Computed values

1. Ti substituting for Al at the coincidence interface of NiAl(110) with N-terminated wurtzite AlN(000-1), most stable site, one solute atom per 0.93 nm², matched at 8:11 surface cells, rotated by 12.4°, AlN strained by 3.7% and -2.7%: r2SCAN (remark: an idealized interface, with no sites tried inside the AlN) smallest Ti-N spacing around the Ti solute 2.16 Å, smallest Ti-Ni spacing around the Ti solute 2.34 Å, smallest Ti-Al spacing around the Ti solute 2.63 Å, Q_Bader(Ti solute) 1.54 e, Voronoi volume of the Ti solute 11.7 Å³
2. wurtzite AlN (space group P6_3mc, hexagonal), (Ge(Al) + H(i)) complex, charge +1, spin 1/2, about Cs symmetry, nucleus: N with 4 Al at 1.89 to 1.93 Å and 1 H at 2.10 Å, 2.1 Å from the atom with the most spin: PBEsol on HSE06 geometries (remark: this charge is never the stable one) ¹⁴N isotropic hyperfine coupling constant 11.8 MHz, axial part b of the ¹⁴N hyperfine interaction (A∥ = a_iso + 2b) 3.64 MHz, ¹⁴N nuclear quadrupole coupling constant 0.25 MHz, site spin magnetisation (Voronoi-cell integration) 0.069 electrons
3. rutile SnO2 (space group P4_2/mnm, tetragonal), Cu(Sn), charge 0, spin 3/2, about C2v symmetry, nucleus: Sn with 6 O at 2.05 to 2.08 Å, 3.69 Å from the atom with the most spin, mean of 4 alike: HSE06 (remark: the ground state is unsure; the isotropic part lacks core polarization) Fermi contact term of the ¹¹⁹Sn hyperfine interaction 17.0 MHz, anisotropic ¹¹⁹Sn hyperfine coupling constant b (A∥ = a + 2b) -1.61 MHz
4. wurtzite GaN (space group P63mc), Cd on Ga's site next to a vacancy of N, charge +1, spin 1/2, about Cs symmetry, nucleus: Ga with 4 N at 1.89 to 1.96 Å, 3.18 Å from the atom with the most spin: DD-PBE0 on HSE06 geometries (remark: this charge is never the stable one; rough, as it's sensitive to the k-mesh; the isotropic part lacks core polarization) A_iso(⁶⁹Ga) 19.9 MHz, Ga-69 dipolar hyperfine constant A_dip (A∥ = A_iso + 2A_dip) 0.83 MHz
5. metathesis reaction SnH(CH3)3 + AlH3 → SnH2(CH3)2 + AlH2(CH3) in the gas phase: transition-state theory with Eckart tunneling on r2SCAN-D4//ωB97X-D3(BJ) (remark: not checked against measurements) log10 of the high-pressure-limit rate constant (cm³ molecule⁻¹ s⁻¹) at 100 °C -15.4, log10 of the high-pressure-limit rate constant (cm³ molecule⁻¹ s⁻¹) at 200 °C -15.0, log10 of the high-pressure-limit rate constant (cm³ molecule⁻¹ s⁻¹) at 300 °C -14.8, log10 of the high-pressure-limit rate constant (cm³ molecule⁻¹ s⁻¹) at 400 °C -14.5
6. amorphous In-Zn-O with In:Zn = 1:1, random atom, defect-free: LAK ΔSCF on r2SCAN geometries (remark: not checked against measurements; a learned potential made the glass) O 1s core-level shift (CLS) from the mean O 1s binding energy of the defect-free film, averaged over the 13 sites with 3 In and 1 Zn nearest neighbours -0.04 eV, average O 1s binding energy shift of the 6 O atoms coordinated by 4 In, with respect to the O average in the defect-free film -0.10 eV, O 1s core-level shift (CLS) from the mean O 1s binding energy of the defect-free film, averaged over the 8 sites with 1 In and 3 Zn nearest neighbours -0.04 eV, site-averaged Zn 2p CLS (14 sites, site BE minus mean Zn BE in the defect-free film) 0.04 eV, ΔBE(Zn 2p) relative to the Zn mean in the defect-free film (min of 14 sites) -0.32 eV, ΔBE(Zn 2p) relative to the Zn mean in the defect-free film (max of 14 sites) 0.43 eV
7. bare Cu2O(111), B atom (in B2H6; bonded to 3 H, and to O of the surface) of reacted B2H6 (rearranged), coverage 0.81 per nm²: HSE06 ΔSCF on r2SCAN+rVV10 geometries (remark: not checked against measurements; another termination may be more stable; the surface is metastable, as it has a lower form; includes a rearrangement of the slab; other products may be lower; less sure, as electrons probably drifted into a level that the hole pulls down) BE(B 1s) − BE(B 1s, B bonded to 4 H and B in B2H6 gas) -1.63 eV
8. HfF4 (100) surface, ligand transfer F* + Ga(CH3)3 → CH3* + GaF(CH3)2, which hands CH3 to a top Hf atom (originally bonded to 6 F), 1.52 nm² cell: r2SCAN+rVV10 (remark: this method missed its lab check on barriers; a lower path may exist; a more strongly bound state lies off this path) overall activation barrier including product desorption (maximum energy increase from any state to a subsequent one) 2.06 eV
9. SiO2(101) surface (α-cristobalite) bearing 4.9 OH/nm² as single silanols, reaction O-ZnMe* + H → O-Zn(CH2)* + H2 (hydrogen abstraction by a radical; following O-H* + ZnMe2 → O-ZnMe* + CH4; the grafted Zn is bonded to one O of the surface), 1.63 nm² cell: rev-vdW-DF2//r2SCAN+rVV10 (remark: not checked against measurements) activation energy from the adsorbed state 0.15 eV, saddle-point energy relative to the separated reactants 0.08 eV, barrier for the back reaction of the adsorbed products 0.29 eV, effective energy barrier including the desorption step (largest climb from any state to any later state) 0.15 eV
10. wurtzite GaN (0001) slab model (space group P63mc, 7 cation layers, no substrate), 2×2 cell, with 3 × (OH⁻ added on the positive face and H⁺ added on the negative face), doped with 1 In for Ga per 35 Å² cell, dopants in the outermost cation layer at the polarization's positive face: r2SCAN on r2SCAN+rVV10 geometries (remark: not checked against measurements; sensitive to the arrangement of H) ΔE_vac(doped) − ΔE_vac(undoped) with ΔE_vac taken as positive minus negative polar face 0.11 eV
11. monoclinic HfO2, Lu(Hf), charge 0, spin 1/2, about C1 symmetry, nucleus: Hf with 7 O at 2.04 to 2.20 Å, 2.11 Å from the atom with the most spin: DD-PBE0 on HSE06 geometries (remark: a lower, rearranged state exists) site spin magnetisation (Voronoi-cell integration) -0.015 electrons
12. rock-salt CaO supercell with 2 of its 16 Ca atoms replaced by Ba, one quasi-random cell, stress-free, space group Fmmm: DD-PBE0 on r2SCAN+rVV10 geometries (remark: not checked against measurements) computed Eg 5.5 eV
13. reaction Ti(cyclo[CCHCHCHCH])Cl3* → TiCl3* + cyclo[CCHCHCHCH]* on Si/Ti-terminated C54-TiSi2(131) (axes a < b < c): harmonic transition-state theory on RPBE//rev-vdW-DF2 (remark: an adsorbate's ring lies on the surface, and has nearly left its metal; close to its periodic image, so may depend on the cell's size; the saddle has no imaginary mode on a rigid slab; the barrier may be too low, as DFT didn't follow the whole path; the saddle is mainly another motion than the bond's breaking) 200 °C forward rate constant, log10(k/s⁻¹) -0.3, 300 °C forward rate constant, log10(k/s⁻¹) 2.0, 400 °C forward rate constant, log10(k/s⁻¹) 3.6
14. tellurium-doped diamond (Fd-3m, 3.12% of C sites substituted, 5.5×10²¹ cm⁻³), periodic array of neutral dopants, at the undoped r2SCAN lattice, lowest competing form, site symmetry 3m: r2SCAN (remark: not checked against measurements) energy relative to the preferred configuration with 3m site symmetry 0.13 eV, mean nearest-neighbour distance of tellurium 1.921 Å, length of the shortest bond to tellurium 1.910 Å, maximum nearest-neighbor (NN) distance d_max of Te 1.956 Å, Te off-centering distance 0.09 Å
15. H loss from SiH3CH3* to give SiH2CH3* and H* on the Si-terminated (111) facet of NiSi2 already carrying 15.6 Ni adatoms per nm², 1.15 nm² cell: harmonic transition-state theory on rev-vdW-DF2 (remark: this method missed its lab check on clean surfaces' barriers) 200 °C forward rate constant, log10(k/s⁻¹) 12.2, 300 °C forward rate constant, log10(k/s⁻¹) 12.3, 400 °C forward rate constant, log10(k/s⁻¹) 12.4, log10(k_rev/s⁻¹) at 300 °C, per site at unit coverages 12.5, base-10 logarithm of the reactive sticking coefficient at 300 °C 0.0
16. diamond cubic Si (space group Fd-3m), vacancy of Si next to interstitial Li, charge +1, spin 1, about C3v symmetry, nucleus: Si with 3 Si at 2.32 to 2.35 Å and 1 Li at 2.48 Å, with the most spin, mean of 3 alike: DD-PBE0 on HSE06 geometries (remark: the isotropic part lacks core polarization) ²⁹Si isotropic hf coupling (Axx + Ayy + Azz)/3 -36.1 MHz, anisotropic ²⁹Si hyperfine constant b (A∥ = a + 2b) -20.6 MHz